{"compound": "ordered In0.5Ga0.5As0.25Sb0.5P0.25", "space_group": "Pm", "method": "GGA-PBEsol", "modulus of rigidity (Hill average) [GPa]": 28.00, "Young's modulus (Voigt–Reuss–Hill average) [GPa]": 71.77, "max. Γ phonon freq. (computed cell) [1/cm]": 306.1, "ΔH_mix relative to In2Ga2AsSb3 (Pm) and In2Ga2AsP3 (Pm) [meV/atom]": 31.67, "Poisson's ratio (Voigt–Reuss–Hill average)": 0.281, "empirical Vickers hardness estimate [GPa]": 4.229}
{"compound": "RhSn", "space_group": "P63/mmc", "system": "using the RhBi cell parameters", "method": "GGA-PBEsol", "remark": "without LO-TO splitting", "highest-frequency Γ mode without LO–TO splitting [1/cm]": 177}
{"compound": "O1-nickel(IV) oxide", "system": "+3.6% shear deformation between [1-100] and [0001]", "method": "r2SCAN+D3(BJ)", "strain energy per atom [meV/atom]": 0.359, "σ_shear [GPa]": 0.306}
{"compound": "Ti2PSe2", "space_group": "C2/m", "method": "vdW-DF3-opt1", "electronic density of states near the Fermi level (within about 0.4 eV) [states/eV per atom]": 0.392}
{"compound": "AgCuAl2O4", "space_group": "P-6m2", "method": "LDA+U", "modulus of rigidity (Hill average) [GPa]": 73.59, "Young's modulus (Voigt–Reuss–Hill average) [GPa]": 195.3, "second-order elastic constant C11 [GPa]": 322.4, "second-order elastic constant C12 [GPa]": 89.23, "second-order elastic constant C13 [GPa]": 86.67}
{"compound": "Sr5MgSe4S2", "space_group": "C2/m", "method": "HISS", "theoretical bandgap [eV]": 3.67}
{"compound": "Ba2SrHf2O7", "space_group": "I4/mmm", "method": "r²SCAN", "E_form [eV/atom]": -3.51}
{"compound": "GaPOSe2S", "space_group": "P1", "method": "r²SCAN", "E_form [eV/atom]": -0.82}
{"compound": "Ga3PAs2", "space_group": "P3m1", "method": "r²SCAN", "E_form [eV/atom]": -0.47}
{"compound": "Pb4CdTeSe4", "space_group": "I4/m", "method": "GGA-PBEsol", "cell volume per atom [Å^3/atom]": 28.2}
{"compound": "LaZr5Al4", "space_group": "P4/mmm", "method": "HISS", "electronic density of states near the Fermi level (within about 0.2 eV) [states/eV per atom]": 0.603}
{"compound": "Hf2TaN2", "space_group": "R-3m", "method": "OFR2", "cell volume per atom [Å^3/atom]": 13.2}
{"compound": "La4CuZn", "space_group": "P4/mmm", "method": "PET-OMAD-S (machine-learned potential)", "remark": "doubtful: it relaxed to a cell whose proportions differ from the given one's by over 8%", "E_form [eV/atom]": -0.25}
{"compound": "Ga3AlP2Bi2", "space_group": "P3m1", "method": "PET-MAD-S 1.6 (machine-learned potential)", "cell volume per atom [Å^3/atom]": 25.8}
{"compound": "PbFe2I6", "space_group": "C2/m", "method": "HSE", "total magnetic moment per atom [μB per atom]": 0.89}
{"compound": "BeZnGe2Sb3P", "space_group": "P1", "method": "HSE", "remark": "doubtful", "average electron effective mass [m_e]": 0.19}
{"compound": "HfZr2Co3Ni3Ga3", "space_group": "Imm2", "method": "TM", "remark": "doubtful: it includes the strain energy of another functional's geometry", "ΔH_mix relative to HfCoNiGa (F-43m) and ZrCoNiGa (F-43m) [meV/atom]": -5.979}
{"compound": "PdNi3Si4", "space_group": "Amm2", "system": "biaxially strained by +1% in the (100) plane", "method": "r²SCAN", "electronic density of states near the Fermi level (within about 0.2 eV) [states/eV per atom]": 0.262, "strain energy per atom [meV/atom]": 1.653, "average in-plane stress (σxx + σyy)/2 (tensile > 0) [GPa]": 1.894}
{"compound": "TaPd2", "space_group": "Immm", "system": "-1.5% uniaxial deformation along [001]", "method": "r²SCAN", "remark": "without LO-TO splitting", "highest-frequency Γ mode without LO–TO splitting [1/cm]": 212}
{"compound": "VIr2Rh", "space_group": "P4/mmm", "system": "+2% biaxial strain in the (110) plane, other dimensions held", "method": "optB88-vdW", "remark": "without LO-TO splitting", "highest-frequency Γ mode without LO–TO splitting [1/cm]": 192}
{"compound": "Ge4SF6", "space_group": "R3", "system": "6 GPa", "method": "HSE06+D3(BJ)", "remark": "doubtful: it relaxed to a cell whose proportions differ from the given one's by over 8%", "theoretical bandgap [eV]": 3.70}
{"compound": "Ba4SbAs3O14", "space_group": "C2/m", "method": "r2SCAN+D3(BJ)", "directionally averaged hole effective mass (harmonic mean) [m_e]": 1.533}
{"compound": "Cs4AuHCl2", "space_group": "P2/m", "method": "PBEsol+D3", "theoretical Eg (direct) [eV]": 2.396}
{"compound": "NbBrCl", "space_group": "P3m1", "system": "using the VBrCl cell parameters", "method": "r2SCAN+D3(BJ)", "remark": "doubtful: a missing or small moment may come from starting with too little spin, or none", "nearest-neighbor distance averaged over all atoms [Å]": 2.631, "mean distance d_avg of the 6 nearest atoms from the Nb site [Å]": 2.646}